Calculated properties

RuIr4Co3 (space group P4/mmm), (110) surface, 7.5 Å film by N12 -> workfunction 4.9 eV
Zr2PtSi2Ge, film with its surfaces parallel to the (100) planes, approximately 8 Å thick, indexed in the ordered unit cell, with Sn on the outermost Ge sites by HSE12 (remark: doubtful: this k-mesh is coarse for a metal) -> workfunction 4.2 eV
Ag3Te2 (space group P-421m), (001) surface, 20.5 Å film by r2SCAN+SOC -> workfunction 5.2 eV
chromium manganese selenide CrMnSe4, isolated sheet by LDA -> workfunction 5.6 eV
(010)-oriented intermetallic CrCo5 surface (space group Cm), thickness t = 6.2 Å by PBEsol (remark: doubtful: the cells may be in different spin or electronic states, so their differences needn't come from the stated change) -> workfunction 4.5 eV
zirconium cobalt silicide Zr3CoSi2 (space group Pnma), (001) slab, thickness t = 10.3 Å by HSE06 -> workfunction 4.1 eV
lanthanum tungsten molybdenum carbide La2WMoC3 (space group Cm), (010) slab, thickness t = 6.8 Å by rev-vdW-DF2 -> workfunction 3.2 eV
Zr2SeTe3 (space group P-3m1), sheet, 3 layers by r2SCAN+SOC -> workfunction 5.1 eV
calcium manganese iridium germanide CaMnIrGe2 (space group I-4m2), (100) slab, thickness t = 6.0 Å by PBEsol -> workfunction 3.9 eV
SrNi2Ga2, (001) film, about 9 Å thick (on the ordered crystal's own axes), with Pt for the outermost Ni by PBEsol -> workfunction 4.0 eV
Ca3Mg4 (space group I4/mmm), (101) surface, 11.1 Å film by PBEsol -> workfunction 3.3 eV
(010)-oriented intermetallic CaAg3Ga3 surface (space group P2_1/m), thickness t = 6.5 Å by HSE12s -> workfunction 3.8 eV
(110)-oriented intermetallic Sc3Ni2Ga surface (space group P4/mmm), thickness t = 11.2 Å by PBEsol -> workfunction 3.7 eV
palladium boride Pd2B (space group Pnnm), (110) slab, thickness t = 13.8 Å by PBEsol -> workfunction 4.5 eV
(010)-oriented cementite-type Cr3C surface, thickness t = 13.2 Å by HSE06 -> workfunction 4.3 eV
(100)-oriented intermetallic MgPt2Al surface (space group I4/mmm), thickness t = 10.2 Å by vdW-DF3-opt2 -> workfunction 4.7 eV
hafnium niobium phosphide HfNb2P (space group Cmcm), (010) slab, thickness t = 4.9 Å by r2SCAN+SOC -> workfunction 3.7 eV
(100)-oriented intermetallic Pt5Cu2Ga surface (space group Pbam), thickness t = 13.4 Å by PBEsol -> workfunction 5.0 eV
AuInSb (space group F-43m), (110) surface, 9.4 Å film by r2SCAN -> workfunction 4.3 eV
intermetallic IrZn8, film with its surfaces parallel to the (100) planes, around 8 Å thick, {110} surface in the parent cubic setting, substitutional Hg on the outermost Zn sites by HISS+SOC -> workfunction 4.4 eV
(100)-oriented intermetallic SrMgPd2Ga surface (space group I-4m2), thickness t = 8.4 Å by PBEsol -> workfunction 3.6 eV
(11-20)-oriented tungsten diboride surface (space group R-3m), thickness t = 6.0 Å by r2SCAN+SOC -> workfunction 4.9 eV
(11-20)-oriented intermetallic YNiCuZn surface (space group R3m), thickness t = 6.2 Å by HSE06 -> workfunction 3.9 eV
(11-20)-oriented intermetallic Sr2PdAl surface (space group R3m), thickness t = 8.7 Å by HSE06 -> workfunction 2.9 eV